First-principles data

## rutile hafnium(IV) oxide(001), 8.0 Å slab
HSE06@PBE results
calculated band-gap energy: 4.78 eV
lab value: bulk HfO2 (amorphous): band gap = 5.7 eV (electron energy loss spectroscopy)

## rhombohedral calcium hafnium oxide in #148
HISS results
calculated band-gap energy: 7.56 eV

## GaBNP in P3m1, (11-20) surface, 6.4 Å film
HSE06 results
calculated band-gap energy: 2.44 eV

## orthorhombic Rh5Ge3 (rhodium germanide) in #55, (100) surface, 5.4 Å slab
r2SCAN results
calculated band-gap energy: 0.00 eV
lab value: bulk Rh5Ge3 (Pbam): band gap = 0 eV (a metal, no gap)

## Ti2Pt12ZnGa in I4/mmm
AM05 results
calculated band-gap energy: 0.00 eV

## CoPt2Ni in R-3m, (11-20) surface, 8.0 Å film
vdW-DF-cx results
calculated band-gap energy: 0.00 eV

## PtTa2S2Se4 in C2/m
r2SCAN+D3(BJ) results
calculated band-gap energy: 0.00 eV

## trigonal GaAl3P3As(11-20) in #156, 7.8 Å slab
LDA results
calculated band-gap energy: 1.83 eV